Computed values

## Y4SnTe4 (C2/m), (010) surface, 8.6 Å film
r2SCAN+SOC results
electron affinity (EA): 3.8 eV

## BaVAsO6 (P312), (11-20) surface, 10.0 Å film
HLE16 results
electron affinity (EA): 6.9 eV

## MgCd₂SSe₂(010) (No. 36), 10.9 Å thick film
r2SCAN results
electron affinity (EA): 4.0 eV

## Ga₅PSb₄(100) (No. 44), 8.5 Å thick film
HSE06 results
electron affinity (EA): 3.7 eV

## BaSbO₂Cl(100) (No. 63), 5.8 Å thick film
HSE06 results
electron affinity (EA): 3.3 eV

## NaCuC2 (P4/mmm), (110) surface, 10.5 Å film
HISS results
electron affinity (EA): 3.5 eV

## MgBeZn₂O₄(100) (No. 121), 4.4 Å thick film
PBEsol results
electron affinity (EA): 5.1 eV

## rhombohedral CrCl₃, two-dimensional structure, 2-layer-thick film
vdW-DF-cx results
electron affinity (EA): 5.0 eV

## AgH₃NBr(010) (No. 11), 5.9 Å thick film
r2SCAN+D3(BJ)-ATM results
electron affinity (EA): 2.3 eV

## Na₂LiRhH₆(110) (No. 225), 10.2 Å thick film
r2SCAN results
electron affinity (EA): 2.5 eV

## TlHfS₂Cl(010) (No. 11), 12.8 Å thick film
r2SCAN results
electron affinity (EA): 4.3 eV

## Pb₃SnSe₄(010) (No. 12), 8.6 Å thick film
PBEsol results
electron affinity (EA): 3.7 eV